Computed values

CaPbHgO4 [P2/m]
functional: r2SCAN
V/N: 14.0 Å³ per atom

cubic PtAg3 [Pm-3m, cubic]
functional: r2SCAN
magnetic moment per atom: 0.00 μB per atom

trigonal KScTe2 [P3m1, trigonal]
functional: r2SCAN, of the electrons alone, at long wavelengths
birefringence: 0.634
refractive index n: 2.546

monoclinic LiAcSb2Se [P21/m, monoclinic]
functional: r2SCAN+rVV10
formation energy: -1.24 eV per atom

hexagonal Mg2RhP [P63/mmc, hexagonal]
functional: r2SCAN
mass density: 4.80 g cm⁻³
E_hull (compound itself excluded from the hull): 342 meV per atom
cohesive energy Ec: 3.45 eV per atom
DOS at the Fermi level: 0.18 per eV per atom

Zr2RhCu [Fm-3m]
functional: r2SCAN
mass density: 8.26 g cm⁻³
cohesive energy Ec: 5.63 eV per atom
DOS at the Fermi level: 0.866 per eV per atom

orthorhombic WO2Cl2 [Fmm2, orthorhombic]
functional: the Bethe-Salpeter equation (on r2SCAN's bands)
BSE-calculated electron–hole binding energy of the lowest-lying spin-singlet exciton: 0.956 eV
energy offset ΔE of the lowest optically bright exciton from the lowest singlet state: 268 meV
total oscillator strength per unit volume of the lowest-energy bright exciton: 0.17 per nm³
oscillator strength of the first bright exciton along its strongest polarization direction: 0.5 per nm³
singlet–triplet exchange splitting of the lowest exciton: 340.9 meV

orthorhombic CoSCl [Pmmn, orthorhombic]
functional: HSE06
computed Eg^dir: 1.30 eV

rhombohedral TiTa4C3 [R-3m, rhombohedral]
functional: r2SCAN
formation energy: -0.80 eV per atom

MgAl2As2Te2 [P-3m1]
functional: r2SCAN+rVV10
electric field gradient Vzz at the As site: 20.42 10²¹ V/m²
EFG asymmetry parameter η at As: 0.00
zero-field NQR frequency ν_NQR of ⁷⁵As: 76.78 MHz
arsenic-75 nuclear quadrupole coupling: 153.55 MHz

monoclinic LiPF6 [P21/c, monoclinic]
functional: r2SCAN+rVV10
remark: without LO-TO splitting
highest optical phonon frequency at Γ: 921 1/cm

hexagonal Fe3Sn2Ge [P6/mmm, hexagonal]
functional: r2SCAN
mass density: 7.62 g cm⁻³
E_hull (compound itself excluded from the hull): 117 meV per atom
cohesive energy Ec: 4.00 eV per atom
DOS at the Fermi level: 0.45 per eV per atom

monoclinic Ca2MgGaN3 [Cm, monoclinic]
functional: r2SCAN
remark: without LO-TO splitting
highest optical phonon frequency at Γ: 661 1/cm

PdIn2Te3 [R-3m]
functional: anisotropic Eliashberg theory in PBEsol
superconducting transition temperature from anisotropic Eliashberg theory: 2.3 K

orthorhombic Cs2AgBi [Cmcm, orthorhombic]
functional: r2SCAN+rVV10
V/N: 42.5 Å³ per atom

CaNH [R3m]
functional: r2SCAN
high-frequency dielectric constant ε∞: 4.43
min ω_opt(Γ): 216 1/cm
highest phonon frequency at Γ with the non-analytical term correction: 3338 1/cm
mean infrared-active phonon frequency: 220 1/cm

orthorhombic Li2IrN [Immm, orthorhombic]
functional: r2SCAN
formation energy: -0.45 eV per atom

rhombohedral LiLaO2 [R-3m, rhombohedral]
functional: r2SCAN+U
mass density: 4.13 g cm⁻³
E_hull (compound itself excluded from the hull): 120 meV per atom

tetragonal RbCl5 [I4/mmm, tetragonal]
functional: G0W0@r2SCAN (with r2SCAN's spin-orbit coupling added)
minimum vertical band gap from one-shot GW with spin-orbit coupling: 4.09 eV
computed energy of the minimum direct gap above Eg in G₀W₀ with SO coupling: 0.02 eV

tetragonal KMgP [P4/nmm, tetragonal]
functional: r2SCAN+rVV10
formation energy: -0.82 eV per atom

LiMgIrSn [F-43m]
functional: r2SCAN, for the best-conducting or the mean polarisation
lowest plasmon energy (best-conducting or mean polarization): 3.28 eV

monoclinic NaAuTe [P21/m, monoclinic]
functional: HSE06 with spin-orbit coupling
offset of the lowest direct bandgap above the fundamental bandgap (HSE06 hybrid functional with spin–orbit interaction): 0.18 eV
decrease in the HSE06 bandgap on including SOC: 0.06 eV

monoclinic RbAuBr4 [P21/c, monoclinic]
functional: r2SCAN+rVV10
magnetic moment per atom: 0.00 μB per atom

monoclinic Ba(N3)2 [P21/m, monoclinic]
functional: HSE06
magnetic moment per atom: 0.00 μB per atom